Simulation summary

crystal; symmetry; system; theory; work function [eV]
Nb8Tc; I4/mmm, no. 139; (211)-oriented surface; r2SCAN; 4.05
Ba2CuSn3; Fmmm, no. 69; (111)-oriented surface; r2SCAN; 3.11